DFT results

r2SCAN molecular dynamics run on initially bare monoclinic HfO2(-111), then modified (O replaced by S: 5.3 per nm²), recoil ejection of HfS from the surface, kick along the outward normal to the group HfS as a whole with ligands that it shared with its neighbours, which has 3 Hf-O, 2 Hf-S and 1 S-Hf bonds to the surface and whose Hf lies 1.44 Å below the highest atom, 1.31 nm² cell at 0 K, one trajectory after a recoil of 19.02 eV, the departing fragment being the kicked atoms with any ligands that hung on them, less any that have broken away (remark: may be off, as the trajectory didn't conserve energy well) finished: decelerating force on the departing fragment at 13.92 fs = 5.16 eV/Å, decelerating force on the departing fragment at 25.35 fs = 4.85 eV/Å, decelerating force on the departing fragment at 39.99 fs = 3.81 eV/Å, decelerating force on the departing fragment at 56.08 fs = 3.48 eV/Å, decelerating force on the departing fragment at 72.29 fs = 3.42 eV/Å, decelerating force on the departing fragment at 90.06 fs = 3.51 eV/Å